We ran PBEsol ΔSCF on r²SCAN+rVV10 geometries on a C atom (bonded to H, O and 2 C) of intact adsorbed iPrOH on hydroxylated monoclinic (-111) HfO2 with surface densities of 2.3 × 10¹⁴ cm⁻² terminal OH, 2.3 × 10¹⁴ cm⁻² bridging OH and 2.3 × 10¹⁴ cm⁻² H2O (adsorption density 0.76 nm⁻²) (remark: its lab check passed, but had no case like this) and found that its C 1s core ionization energy (relative to the vacuum level of the surface with no adsorbate, calibrated using one experimental peak) is 291.85 eV.
When the B_i defect in diamond-cubic Ge (Fd-3m, no. 227) (N_defect = 1e20 cm^-3, charge state -1, free-carrier scattering omitted) is calculated with HSE06 (partly with r²SCAN force constants) + T-matrix and Boltzmann transport (remark: the same calculation in r2SCAN missed its lab check on dopants that give free carriers; rough, as its electronic state depends on the k-points), the lattice thermal conductivity at 300 K with a boundary scattering length of 20 nm is 6.15 W/(m K), the lattice thermal conductivity at 300 K with a boundary scattering length of 100 nm is 10.8 W/(m K) and the lattice thermal conductivity at 300 K with a boundary scattering length of 1000 nm is 16.6 W/(m K).
When an O atom (bonded to 1 In, 1 Ga and 1 Zn; 3.01 Å from the defect) at an O vacancy holding one H (charge -1; as H on metal; the missing O was bonded to 4 In; nearest metals In at 1.8 Å, In at 1.9 Å, In at 2.1 Å, In at 2.8 Å and Ga at 3.7 Å) in amorphous multicomponent oxide with In, Ga and Zn cations in a mole ratio of 5:1:3 is calculated with HSE06 on r²SCAN geometries (remark: such values missed their lab check; a learned potential made the glass; it may ionize in a larger cell; metals trap two of the electrons, and in HSE06 such forms are almost never as stable as charge +1), the ¹⁷O quadrupolar coupling constant C_Q is -5.49 MHz.
When interstitial O near the interface of amorphous Al2O3 on amorphous InGa3Zn2O8 (2.2 Å into the amorphous InGa3Zn2O8 from interface 1, bonded to 1 Al + 1 In + 1 Zn at charge +2, bonded to 2 Al + 1 Ga + 1 Zn at charge -2, Fermi level at the VBM of amorphous InGa3Zn2O8, against O2 molecules) is calculated with HISS (remark: one site in one model; not converged with the cell's size; its depth differs with its charge; not checked against measurements), the formation energy (q = -1) is 4.34 eV.
When gaseous WOCl4(NCMe) (name: (acetonitrile)tetrachlorooxotungsten) is calculated with binary-encounter-Bethe (BEB) theory on G0W0 levels//ωB97X-D3(BJ) (remark: not checked against measurements), the maximum total EI cross section is 26.7 Å² and the electron energy at the ionization cross section maximum is 72 eV.
We ran optB88-vdW//rev-vdW-DF2 on the reaction MoCp(CO)2(NO)* + H* → Mo(CO)2(NO)* + CpH* on Mo(321) precovered with 10.8 H per nm² (lateral cell area: 1.67 nm²) (remark: the same calculation in rev-vdW-DF2 missed its lab check on clean surfaces' barriers; an adsorbed state may be short-lived; the layer rearranges into a higher form than its reference, and a lower one may exist; only an estimate, as no saddle converged; further bonds break past the saddle) and found that its activation barrier from reactants adsorbed at infinite separation is 2.81 eV.
We ran optB88-vdW//rev-vdW-DF2 on AlH2(CH3) adsorbed on Al-terminated NiAl(100) (remark: the same calculation in rev-vdW-DF2 missed its lab check) and found that its adsorbate binding energy (negative = attractive) is -2.73 eV and its formation energy with Al(s), CH4(g) and H2(g) as reference states is -1.33 eV.
When aqueous-phase In–N bond scission by HF + H3O⁺ in the InN model cluster In(NH2)2(NH3)-NHIn(NH2)2(NH3) (via initial addition of the incoming ligand to the metal, 1 M etchant as a preformed complex, 3 added explicit waters) is calculated with LC-ωPBE-D3(BJ)/SMD//B3LYP-D4 (remark: this method missed its lab check; the metal has fewer neighbors than in many solids, so may react far more easily than its film; the metal may hold too few waters; ωB97M-V's barriers on metals are below measured ones; forms with a further bridge, which can be much lower, were left out), the Δ‡G at 25 °C (greatest increase from the reactants or any preceding local minimum) is 86.6 kJ/mol and the decadic logarithm of the Eyring–Polanyi rate per bond in s⁻¹ at 25 °C with the pre-formed etchant complex at 1 mol dm⁻³ is -2.4.
When the reaction SiH2I2* → SiH2I* + I* on Si-terminated CoSi2(111) precovered with 1.3 iPr-amd per nm² (1.49 nm² cell, iPr-amd: N,N'-diisopropylacetamidinate) is calculated with rev-vdW-DF2 (remark: this method missed its lab check on clean surfaces' barriers; the clean surface's cell may differ in width; it binds differently on the clean surface), the change in transition-state energy from the clean surface, with both energies relative to the gas is -0.01 eV.
When a 5-layer stack of H-MoTe2 in AbA BcB CaC BcB AbA stacking (stacking order: bottom → top, anions: uppercase) is calculated with optB86b-vdW (remark: not checked against measurements), the in-plane lattice constant held at the single-layer value is 3.518 angstrom, the out-of-plane potential difference (top minus bottom, in vacuum) is 0.0 mV and the out-of-plane dipole moment per unit area P_2D (positive upward) is 0.000 pC/m.
We ran LAK ΔSCF on r²SCAN geometries on amorphous In-Ga-Zn oxide (In:Ga:Zn = 3:2:1) (defect-free, quenched sample 7) (remark: such values missed their lab check; a learned potential made the glass) and found that its offset of the average oxygen 1s minus indium 3d binding-energy difference from the crystalline In2O3 value is 0.00 eV, its change in the site-averaged binding-energy spacing ΔE_B(O 1s − Ga 2p) on going from crystalline β-Ga2O3 to the sample is -0.32 eV and its offset of the average oxygen 1s minus zinc 2p binding-energy difference from the crystalline ZnO value is -0.22 eV.
When the reaction WF6 → WF5* + F* (dissociative adsorption) on bare Ir(111) facet (lateral cell area of 1.02 nm²) is calculated with r²SCAN+rVV10, the ΔE_ZPE of adsorption, prior to reaction is 0.00 eV and the zero-point energy correction to the reaction energy from the separated reactants to the product is -0.02 eV.
When a c-ZrO2 (111) slab in vacuum (Fm-3m, 5 cation layers) (ε = +3% (in-plane biaxial), bare faces, constrained to its symmetry) is calculated with r²SCAN+rVV10 (remark: not checked against measurements), the bulk energy difference ΔE (equally strained parent crystal minus unstrained monoclinic P21/c) is 192.2 meV per cation.
We ran PBEsol on HSE06 geometries on S on O's site next to a vacancy of O in wurtzite ZnO (P63mc) (charge +1, spin 1/2, about Cs symmetry, nucleus: Zn with 2 O at 1.93 Å and 1 S at 2.24 Å, with the most spin) (remark: this charge is never the stable one) and found that its C_Q(⁶⁷Zn) is 33.4 MHz and its net spin within the atom's Voronoi cell is 0.156 electrons.
We ran DD-RSH-CAM on Mo on Ge's site in Ge4Se3S (P-1) (an ordered alloy, on the 2i site with 1 S + 2 Se neighbours at a mean 2.53 Å) and found that its d_NN(Mo–S) at q = -2 is 2.49 angstrom and its off-center displacement of Mo (charge state -2) is 0.85 angstrom.
When the splitting of surface-bound Si3H8 into adsorbed SiH3SiHSiH3 and one hydrogen adatom on the silicon-terminated (112) face of tetragonal WSi2 precovered with 18.5 tungsten atoms per square nanometer (lateral cell area: 1.24 nm²) is calculated with r²SCAN+rVV10//rev-vdW-DF2 (remark: the same calculation in rev-vdW-DF2 missed its lab check on clean surfaces' barriers; an adsorbate has partly split; an adsorbed state may be short-lived; the layer is metastable; only an estimate, as no saddle converged; a reactant or product has no intact minimum; the top lies below the separated reactants or products), the E_TS − E(separately adsorbed products) is -0.31 eV.
We ran RPBE//rev-vdW-DF2 on the reaction CH4* → CH3* + H* on Rh(211) precovered with 7.5 CH3 per nm² (lateral cell area: 1.07 nm²) and found that its barrier height from the adsorbed reactant to the transition state is 2.08 eV, its E_TS − E(separately adsorbed products) is 0.31 eV, its energy of the activated complex relative to the reactant in the gas phase is 2.13 eV and its change in transition-state energy from the clean surface, with both energies relative to the gas is 1.42 eV.
When the O atom (of those within 4 Å) whose 1s level changes most at an O vacancy (charge 0) in amorphous Ga-Zn mixed oxide with a molar Ga-to-Zn ratio of 1:1 is calculated with r²SCAN with a full core hole (remark: such values missed their lab check; a learned potential made the glass; some sites include a lasting rearrangement of the glass), the avg. O K-edge XAS ΔE_onset (32 sites, ref. same atom without defect) is -0.29 eV, the change in onset energy of an atom's O K-edge absorption on introducing the defect, lowest of 32 sites is -0.78 eV, the edge-onset shift ΔE in the O K-edge absorption spectrum versus the same atom in the defect-free host, highest of 32 sites is 0.85 eV, the 1σ(ΔE_onset) for O K-edge absorption over 32 sites is 0.36 eV, the chemical shift of the O K-edge NEXAFS onset from the same atom's defect-free value, mean across the 10 sites with 2 Ga and 1 Zn in the first coordination shell is -0.47 eV and the chemical shift of the O K-edge NEXAFS onset from the same atom's defect-free value, mean across the 6 sites with 2 Ga and 2 Zn in the first coordination shell is -0.15 eV.
When the band of the antisymmetric Al-O stretch of OH bonded to three Al (mixed with the bend of OH bonded to Al; motion of the slab's own bonds; 9 modes per cell) on hydroxylated α-Al2O3(0001), with 5.1 terminal OH and 5.1 bridging OH per nm² (1.4 nm² cell) is calculated with PBEsol, the mean bond length ⟨r⟩ of the stretching bonds is 1.852 angstrom.
We ran rev-vdW-DF2 on a lone Co adatom on biaxially stretched single-layer WSe2 (1.5% tensile strain) (remark: the same calculation in r2SCAN+rVV10 missed its lab check on metal adatoms; the adatom is metastable, as it's lower once it enters or rearranges the surface) and found that its adatom adsorption energy E_ads (gas-phase atom as zero, negative if bound) is -2.148 eV.
We ran HSE06 on t-phase ZrO2 (P42/nmc) doped with 6.25% Y (cation-site basis) and 3.12% Cl (anion-site basis) (stress-free, Zr30Y2O62Cl2 SQS supercell, one configuration) (remark: not checked against measurements; the tetragonal cell is distorted, and is tetragonal only on average) and found that its computed band gap (counting any defect levels) is 5.26 eV.
When C on Si's site next to S on O's site in α-quartz SiO2 (P3221) (charge +1, spin 1/2, about C1 symmetry, nucleus: O with 2 Si at 1.61 Å, 2.88 Å from the atom with the most spin) is calculated with r²SCAN on HSE06 geometries (remark: in a test radical the isotropic part was over 25% off the all-electron value), the ¹⁷O isotropic hyperfine coupling constant is -10.5 MHz and the A_dip(¹⁷O) (A∥ = A_iso + 2A_dip) is -6.61 MHz.
When a Ge dangling bond (backed by two Ge and one O) with P in place of the Ge (charge 0; 0.3 Å into the Ge from the interface; nearest its centre are P at 0.0 Å, O at 1.7 Å and Ge at 2.4 Å) in a stack of (001)Ge/HfO2 structure is calculated with PBEsol on HSE06 geometries (remark: atoms' shifts narrowly missed their lab check; one small model of the interface; includes a wider rearrangement of the stack), the initial-state Ge 2p binding energy shift due to the defect, for a single atom 3.9 Å from the defect centre is -0.08 eV, the initial-state O 1s binding energy shift due to the defect, for a single atom 3.9 Å from the defect centre is 0.10 eV, the initial-state Ge 2p binding energy shift due to the defect, for a single atom 4.0 Å from the defect centre is -0.03 eV, the initial-state Hf 4f binding energy shift due to the defect, for a single atom 4.1 Å from the defect centre is -0.14 eV, the initial-state O 1s binding energy shift due to the defect, for a single atom 4.1 Å from the defect centre is -0.13 eV and the initial-state Ge 2p binding energy shift due to the defect, for a single atom 4.1 Å from the defect centre is -0.02 eV.
We ran HSE06 on r²SCAN geometries on a Ga atom (neighbours O at 1.83, 1.87 and 1.89 Å; H at 1.56 Å; nearest metal Ga at 3.01 Å; 1.56 Å from the defect) at an O vacancy with one H 3.9 Å away (charge +1; as H on metal; the missing O was bonded to 3 Ga; the metals nearest to the vacant site are Ga at 1.8 Å, Ga at 2.1 Å, Ga at 2.4 Å, Ga at 2.9 Å and Ga at 3.2 Å) in amorphous Ga-Zn mixed oxide with a molar Ga-to-Zn ratio of 5:1 (remark: such values missed their lab check; a learned potential made the glass; the sign means little, as η is near 1) and found that its C_Q(⁷¹Ga) is -23.2 MHz and its asymmetry parameter η of the electric field gradient tensor is 0.93.